Computed values

Crystal & Symmetry & Case & Method & Remark & Site energy at 1.0 Å from the fault center with 1 P and 3 Ga neighbors [eV] & Site energy ΔE for 4-fold Ga coordination, 2.9 Å from the central plane of the planar defect [eV] \\
\hline
GaP & F-43m & Se on P's site at the antiphase boundary on (110), after sliding sideways from the ideal structure, charge +1, relative to its site in the bulk & PBEsol on rescaled r2SCAN geometries (VASP) & not checked against measurements & 0.484 & -0.013 \\